Crystal & Space group & Case & Method & E_form [eV atom⁻¹] \\
\hline
KAl2SbO6 & C2/m & - & r2SCAN & -2.49 \\
Ru3WB & Pm-3m & - & r2SCAN & 0.09 \\
TiGe & Cmcm & non-spin-polarized & r2SCAN & -0.62 \\
GaCuCs2At6 & Cm & - & r2SCAN+rVV10 & -0.80 \\